DFT results

Crystal & Symmetry & Case & Method & Remark & Result & observed \\
\hline
LiBeN & F-43m & - & r2SCAN meta-GGA & - & bulk elastic modulus 164 GPa & - \\
Hf2Mn3Co & R-3m & - & r2SCAN meta-GGA & - & spin-spiral energy gain over the lowest collinear state 0.0 meV per magnetic atom; twist rate of the spin spiral 0 ° per nm; deviation from collinearity of the nearest mutually rotated spins in the spin spiral 0.00 degrees; share of the cost of twisting the spins removed by exchange frustration 10 % & - \\
Y2CoSnO6 & P2_1/c & - & r2SCAN+U+rVV10 & - & highest magnetic moment on any atom 2.61 μ_B; saturation magnetisation μ_0M_s 0.00 T; E(lowest non-FM order) − E(FM) -3 meV per magnetic atom & - \\
CaMg5Bi3 & P2/m & - & r2SCAN meta-GGA & - & theoretical density 5.05 g/cm³; ΔE vs. competing phases 42 meV/atom; atomisation energy per atom 2.38 eV/atom; DOS at the Fermi level 0.11 per eV per atom & - \\
Ba2Cl3F13 & R-3 & - & r2SCAN meta-GGA & - & calculated minimum direct energy gap 3.73 eV & - \\
Au4ZrO4 & Immm & - & PET-MAD, harmonic, on a structure that the potential relaxed and DFT didn't & - & wavenumber of the lowest-lying q = 0 optical phonon computed with an ML potential (negative for an unstable mode) 56 1/cm; MLIP highest zone-center phonon frequency without the non-analytical correction 678 1/cm; lowest phonon frequency at cell-doubling wavevectors from a machine-learning potential (negative if imaginary) -26 1/cm; most negative phonon frequency (MLIP, 0 if no imaginary modes) -26 1/cm; MLIP maximum phonon frequency 701 1/cm & - \\
GaTiO3 & P2_1/c & - & r2SCAN+U & - & atomic volume 12.3 Å³ per atom & - \\
Zr2Ir3Pt3 & P4mm & (112) slab & r2SCAN meta-GGA & - & γ_surf 2.33 J m-2 & - \\
CsCl-type TiFe & - & - & r2SCAN meta-GGA & - & theoretical density 6.79 g/cm³; ΔE vs. competing phases -49 meV/atom; atomisation energy per atom 4.90 eV/atom; DOS at the Fermi level 0.19 per eV per atom & density = 6.5 g/cm³ (CsCl type) \\
Li6Ni2MnSc2VMo4O16 & P222 & - & r2SCAN+U & the magnetic order is undecided & highest magnetic moment on any atom 4.16 μ_B; saturation magnetisation μ_0M_s 0.07 T; E(lowest non-FM order) − E(FM) -127 meV per magnetic atom & - \\
Li2NiMo3N6 & P6322 & - & r2SCAN meta-GGA & the magnetic order is undecided & magnetic moment 0.11 Bohr magnetons per atom & - \\
Cs3NiF7 & P4/mbm & - & r2SCAN+U & - & enthalpy of formation -2.51 eV/atom & - \\
CsLiSi2 & Fd-3m & start: r²SCAN & GW (G0W0@r2SCAN) & - & calculated E_gap 1.59 eV & - \\
Ge3Sb4 & P2_1/m & - & r2SCAN+rVV10 & - & atomic volume 28.0 Å³ per atom & - \\
Zn2HfGeO6 & R3 & - & r2SCAN meta-GGA & - & theoretical density 7.56 g/cm³; ΔE vs. competing phases 85 meV/atom; atomisation energy per atom 5.31 eV/atom & - \\
NbO2 & I4/mmm & - & DFT (PBEsol) & - & modulus of rigidity 23 GPa; E 63 GPa & NbO2 (tetragonal, I41/a): shear modulus = 97.19 GPa (296 K, Hill average from single-crystal constants, ultrasonic pulse) \\
CaMnAs & P4/nmm & - & r2SCAN meta-GGA & - & enthalpy of formation -0.83 eV/atom & - \\
Mg2Sc2Te5 & C2/m & - & r2SCAN+rVV10 & - & theoretical density 4.83 g/cm³; ΔE vs. competing phases 29 meV/atom; atomisation energy per atom 3.96 eV/atom & - \\
Ti5VCrBi & R3m & - & r2SCAN meta-GGA & - & theoretical density 6.71 g/cm³; ΔE vs. competing phases 97 meV/atom; atomisation energy per atom 4.24 eV/atom; DOS at the Fermi level 0.65 per eV per atom & - \\
Ca2LaYMg2Ta2O12 & P1 & - & r2SCAN meta-GGA & - & magnetic moment 0.00 Bohr magnetons per atom & - \\
CrRuTe3 & Pmn2_1 & - & r2SCAN+rVV10 & - & enthalpy of formation -0.36 eV/atom & - \\
Y5FeNi & Cc & - & r2SCAN meta-GGA & - & enthalpy of formation -0.03 eV/atom & - \\
Mo2O3 & R-3c & - & HSE06 hybrid DFT & - & atomic volume 10.2 Å³ per atom & - \\
YFe2OsB2 & P6_422 & - & r2SCAN meta-GGA & - & theoretical density 9.29 g/cm³; atomisation energy per atom 6.00 eV/atom; DOS at the Fermi level 0.324 per eV per atom & - \\